First-principles data

Pb2ZrTiO6 [Pmm2], -4.5% uniaxial strain along [010] by DFT (PBEsol) -> calculated E_gap 2.28 eV